Computed values

HfSnO₄ [#65], (100) slab, 13.7 Å film / GGA-PBE / ionization energy 7.46 eV
TiO₂ [#62] / TPSS / theoretical bandgap energy 3.25 eV [experiment: TiO2 (TiO2(B)): band gap 3.0 eV (n-type)]
ScGaO₃ [#161] / rSCAN (remark: doubtful: it includes the strain energy of another functional's geometry) / formation energy -2.97 eV/atom
Fe, slab cut parallel to the (111) plane, about 8 Å thick, with Mn for the outermost Fe / GGA-PBEsol (remark: doubtful) / electronic density of states near the Fermi level (within about 0.2 eV) 1.347 states/eV per atom